Simulation summary

- gaseous Fe(CO)3(py), name: tricarbonyl(pyridine)iron: binary-encounter-Bethe (BEB) theory on Hartree-Fock orbitals with an ωB97M-V threshold (remark: not checked against measurements) total electron-impact ionization cross section at 8 eV 0.385 Å², total electron-impact ionization cross section at 10 eV 0.986 Å², total electron-impact ionization cross section at 12 eV 1.57 Å², total electron-impact ionization cross section at 15 eV 2.81 Å², total electron-impact ionization cross section at 20 eV 6.11 Å², total electron-impact ionization cross section at 30 eV 12.7 Å²
- gaseous Y(NH2), name: amidoyttrium: binary-encounter-Bethe (BEB) theory on G0W0 levels//ωB97X-D3(BJ) (remark: not checked against measurements) total electron-impact ionization cross section at 8 eV 1.80 Å², total electron-impact ionization cross section at 10 eV 3.27 Å², total electron-impact ionization cross section at 12 eV 4.55 Å², total electron-impact ionization cross section at 15 eV 6.04 Å², total electron-impact ionization cross section at 20 eV 7.74 Å², total electron-impact ionization cross section at 30 eV 9.23 Å²
- gaseous Pt(OH)(Me-amd), name: (N,N'-dimethylacetamidinato)(hydroxo)platinum: binary-encounter-Bethe (BEB) theory on Hartree-Fock orbitals with an ωB97M-V threshold (remark: not checked against measurements) total electron-impact ionization cross section at 8 eV 0.0394 Å², total electron-impact ionization cross section at 10 eV 0.454 Å², total electron-impact ionization cross section at 12 eV 1.26 Å², total electron-impact ionization cross section at 15 eV 3.09 Å², total electron-impact ionization cross section at 20 eV 7.23 Å², total electron-impact ionization cross section at 30 eV 13.9 Å²
- gaseous Hf(MeCp)Me, name: methyl(methylcyclopentadienyl)hafnium: binary-encounter-Bethe (BEB) theory on G0W0 levels//ωB97X-D3(BJ) (remark: not checked against measurements; spin-contaminated) total electron-impact ionization cross section at 8 eV 1.05 Å², total electron-impact ionization cross section at 10 eV 2.47 Å², total electron-impact ionization cross section at 12 eV 4.24 Å², total electron-impact ionization cross section at 15 eV 7.25 Å², total electron-impact ionization cross section at 20 eV 12.6 Å², total electron-impact ionization cross section at 30 eV 19.5 Å²
- gaseous ZnEt(NMe2), name: (dimethylamido)(ethyl)zinc: binary-encounter-Bethe (BEB) theory on G0W0 levels//ωB97X-D3(BJ) (remark: not checked against measurements) total electron-impact ionization cross section at 8 eV 0.0410 Å², total electron-impact ionization cross section at 10 eV 0.457 Å², total electron-impact ionization cross section at 12 eV 1.13 Å², total electron-impact ionization cross section at 15 eV 2.82 Å², total electron-impact ionization cross section at 20 eV 6.57 Å², total electron-impact ionization cross section at 30 eV 12.1 Å²
- gaseous YBr2, name: yttrium dibromide: binary-encounter-Bethe (BEB) theory on G0W0 levels//ωB97X-D3(BJ) (remark: not checked against measurements) total electron-impact ionization cross section at 8 eV 0.328 Å², total electron-impact ionization cross section at 10 eV 0.823 Å², total electron-impact ionization cross section at 12 eV 2.04 Å², total electron-impact ionization cross section at 15 eV 4.91 Å², total electron-impact ionization cross section at 20 eV 8.39 Å², total electron-impact ionization cross section at 30 eV 12.0 Å²
- gaseous Cr(CO)4, name: tetracarbonylchromium: binary-encounter-Bethe (BEB) theory on G0W0 levels//ωB97X-D3(BJ) (remark: not checked against measurements) total electron-impact ionization cross section at 8 eV 0.0325 Å², total electron-impact ionization cross section at 10 eV 0.642 Å², total electron-impact ionization cross section at 12 eV 1.23 Å², total electron-impact ionization cross section at 15 eV 2.08 Å², total electron-impact ionization cross section at 20 eV 5.02 Å², total electron-impact ionization cross section at 30 eV 10.0 Å²
- gaseous SnMe3, name: trimethyltin: binary-encounter-Bethe (BEB) theory on G0W0 levels//ωB97X-D3(BJ) (remark: not checked against measurements) total electron-impact ionization cross section at 8 eV 0.0944 Å², total electron-impact ionization cross section at 10 eV 0.496 Å², total electron-impact ionization cross section at 12 eV 1.39 Å², total electron-impact ionization cross section at 15 eV 3.03 Å², total electron-impact ionization cross section at 20 eV 6.65 Å², total electron-impact ionization cross section at 30 eV 11.3 Å²
- gaseous MoO2(Me-amd), name: (N,N'-dimethylacetamidinato)dioxomolybdenum: binary-encounter-Bethe (BEB) theory on Hartree-Fock orbitals with an ωB97M-V threshold (remark: not checked against measurements) total electron-impact ionization cross section at 8 eV 0.0159 Å², total electron-impact ionization cross section at 10 eV 0.177 Å², total electron-impact ionization cross section at 12 eV 0.576 Å², total electron-impact ionization cross section at 15 eV 1.80 Å²
- gaseous Co(O2CH), name: (formato)cobalt: binary-encounter-Bethe (BEB) theory on Hartree-Fock orbitals with an ωB97M-V threshold (remark: not checked against measurements) total electron-impact ionization cross section at 8 eV 0.00328 Å², total electron-impact ionization cross section at 10 eV 0.0675 Å², total electron-impact ionization cross section at 12 eV 0.223 Å², total electron-impact ionization cross section at 15 eV 0.900 Å²
- gaseous NbO(OH), name: hydroxooxoniobium: binary-encounter-Bethe (BEB) theory on G0W0 levels//ωB97X-D3(BJ) (remark: not checked against measurements) total electron-impact ionization cross section at 8 eV 0.101 Å², total electron-impact ionization cross section at 10 eV 0.599 Å², total electron-impact ionization cross section at 12 eV 1.07 Å², total electron-impact ionization cross section at 15 eV 2.39 Å², total electron-impact ionization cross section at 20 eV 4.35 Å², total electron-impact ionization cross section at 30 eV 6.78 Å²
- gaseous MoCpMe(CO)3, name: tricarbonyl(cyclopentadienyl)(methyl)molybdenum: binary-encounter-Bethe (BEB) theory on G0W0 levels//ωB97X-D3(BJ) (remark: not checked against measurements) total electron-impact ionization cross section at 8 eV 0.0923 Å², total electron-impact ionization cross section at 10 eV 0.978 Å², total electron-impact ionization cross section at 12 eV 2.50 Å², total electron-impact ionization cross section at 15 eV 5.10 Å², total electron-impact ionization cross section at 20 eV 11.3 Å², total electron-impact ionization cross section at 30 eV 20.5 Å²